K2PdCu2Cl8 (C2/m) by DFT (r2SCAN) => highest spin moment of any atom 0.558 μ_B